compound  symmetry  theory  remark  formation energy [eV/atom]
MnCoZn2  P4/mmm  HSE06  doubtful  -0.1
Ag9Li  Pmmm  HSE06  -  0.0
LaYSbBi  R3m  optB88-vdW  -  -1.1
RuZr5N5  C2/m  PBEsol  -  -1.3